Calculations on the L12 Ni3Pd (111) surface (Pm-3m, cubic) (8.4 Å film) with DFT-LDA yield a density of states N(E) averaged over approximately EF ± 0.2 eV of 1.947 states/eV per atom, a spin polarization near EF of -80.19 % and a maximum site-projected spin moment of 0.687 Bohr magnetons. With GGA-PBEsol, we obtain for the (010) facet of HfTaSi (hafnium tantalum silicide) (Pnma, orthorhombic) (7.2 Å film) an E_surf of 2.81 J m⁻². With PW91, we obtain for the (100) surface of CaFeCoAs2 (I-4m2) (3.9 Å film) (remark: doubtful: it includes the strain energy of another functional's geometry) an E_surf of 1.16 J m⁻². Calculations on Si_N in zinc-blende InN (1 in 16) with LAK (remark: doubtful: it includes the strain energy of another functional's geometry) yield an energy of substitution of 3.58 eV. Calculations on the (110) facet of InP (indium phosphide) (4.2 Å film) with PET-OMAD-S (machine-learned potential) yield an E_surf of 0.59 J m⁻². Experimentally, it has a surface energy of 0.86 J/m² ((110) face, fracture surface energy). Calculations on a slab model of the (11-20) surface of Ca2N (calcium nitride) (about 9 Å thick, with Sr for the outermost Ca) with GGA-PBE yield a density of states N(E) averaged over approximately EF ± 0.2 eV of 0.378 states/eV per atom. With GGA-PBE, we obtain for P_N in AlN (aluminum nitride) (1 in 18) a unit-cell parameter a of 3.176 Å, a lattice parameter c of 5.103 Å, an average distance from the dopant site to its 4 nearest neighbors of 2.215 Å and a ΔV_atom/V_atom of 4.101 %. Calculations on SnGeSi2O8 (P1, triclinic) with SevenNet-l3i5 (machine-learned potential) yield a polycrystalline shear modulus in the Voigt-Reuss-Hill approximation of 15.94 GPa, a Young's modulus (Voigt–Reuss–Hill average) of 38.69 GPa, a highest Γ-point phonon frequency of the simulation cell of 1101 cm-1, a ΔE_mix vs. C2 SnSiO4 and C2 GeSiO4 of -2.271 meV per atom, an isotropic Poisson ratio (VRH) of 0.213 and an aggregate compressional wave velocity VP of 3.960 km/s. Calculations on zinc-blende SnC with GGA-PBEsol yield a volume of 15.9 Å³/atom. With GGA-PBEsol, we obtain for O_N in willemite-II Si3N4 (1 in 16) (remark: doubtful) a total spin moment ms of the cell of 0.173 Bohr magnetons and a maximum site-projected spin moment of 0.009 Bohr magnetons. Calculations on the vacancy-ordered double perovskite Cs2PbCl6 (110) surface (11.5 Å film) with GGA-PBE yield an E_vac − E_VBM of 7.25 eV. With r2SCAN meta-GGA, we obtain for neutral V_Au in intermetallic PtAu (P4/mmm, tetragonal) (32-atom cell) (remark: doubtful) a density of states N(E) averaged over approximately EF ± 0.4 eV of 0.787 states/eV per atom.